Calculated properties

Formula; Symmetry; System; Functional; Remark; Result
monoclinic Al6NP4As; Pm, monoclinic; Si at the P position (SiP) (site 4 of 4), 1 out of 8; optB88-vdW; -; calculated gap between filled and empty levels 0.000 eV
monoclinic In3N2P; Cc, monoclinic; neutral N-on-P antisite defect (NP), periodic cell with 36 atoms; DFT-HSE06; -; calculated gap between filled and empty levels 0.096 eV
LaAlSe3; C2/m; As substituting for Se (next to 2 Al), 1 in 18; DSH; -; "calculated gap between filled and empty levels 1.307 eV; net spin moment of the cell 1 μB; largest spin moment on one atom 0.296 μB"
monoclinic Sn3Si5Ge8; Pm, monoclinic; Al at the Si position (AlSi) (site 3 of 5), 1 out of 10; SG4; -; calculated gap between filled and empty levels 0.000 eV
tetragonal MgCdZn2O4; I-4, tetragonal; As at the O position (AsO), 1 out of 16; DFT (LDA); -; calculated gap between filled and empty levels 0.000 eV
monoclinic lanthanum vanadate; -; W at the vanadium position (W_V), 1 out of 4; DD-r²SCANH; -; "calculated gap between filled and empty levels 3.475 eV; net spin moment of the cell 1 μB; largest spin moment on one atom 0.775 μB"
monoclinic CrHfCN; Cm, monoclinic; Fe at the Cr position (FeCr), 1 out of 8; N12; doubtful: the moment doesn't fit the electron count, so bands are partly filled on this k-mesh; calculated gap between filled and empty levels 0.000 eV
trigonal Ga3AlTeSe3; P3m1, trigonal; Sb at the Te position (SbTe) (next to 3 Al), 1 out of 6; HSE06+D3(BJ); -; calculated gap between filled and empty levels 0.000 eV
monoclinic KHTeOF4; P21, monoclinic; neutral F vacancy (VF) (site 3 of 4), periodic cell with 32 atoms; r²SCAN0; -; "calculated gap between filled and empty levels 3.385 eV; net spin moment of the cell 1 μB; largest spin moment on one atom 0.164 μB"
chalcostibite copper antimony disulfide; -; As at the Cu position (AsCu), 1 out of 8; DFT-PBEsol; -; calculated gap between filled and empty levels 0.000 eV
tetragonal titanium disulfide; I41/amd, tetragonal; -; DFT-r2SCAN; -; calculated gap between filled and empty levels 0.000 eV
monoclinic Ag2GeSTe2; Cm, monoclinic; Mg at the Ag position (MgAg), 1 out of 12; optPBE-vdW; -; calculated gap between filled and empty levels 0.000 eV
sulphotsumoite (Bi3Te2S); -; Pb at the Bi position (PbBi) (next to 6 Te), 1 out of 18; rVV10; -; calculated gap between filled and empty levels 0.000 eV
orthorhombic Al2NP; Pmn21, orthorhombic; neutral O interstitial (O_i), periodic cell with 32 atoms; DFT-PBEsol; -; calculated gap between filled and empty levels 0.157 eV
trigonal InGa3As4; P3m1, trigonal; neutral In vacancy (VIn), periodic cell with 32 atoms; r²SCAN+D3(BJ); -; calculated gap between filled and empty levels 0.000 eV
MgZn3S2Te2; Pm; P substituting for S (next to 1 Mg and 3 Zn), 1 in 8; DFT-HSE06; -; calculated gap between filled and empty levels 0.000 eV